DFT results

At the GFN1-xTB (tight binding) level, B2NAs (P-4m2) (biaxial ε∥ = +0.5%, (110) plane) shows a cell volume per atom of 9.6 Å3/atom. At the PBE level, Ge3SiO8 (Cmmm) shows a cell volume per atom of 9.4 Å3/atom.